DFT results

crystal, symmetry, method, result
As3Fe2Te, Pm, r2SCAN meta-GGA, minimum Fe–As interatomic distance 2.32 Å; minimum Fe–Te interatomic distance 2.48 Å
EuNb2O11V2, R-3m, r2SCAN meta-GGA, minimum V–O interatomic distance 1.63 Å; minimum Nb–O interatomic distance 1.89 Å; minimum Eu–O interatomic distance 2.55 Å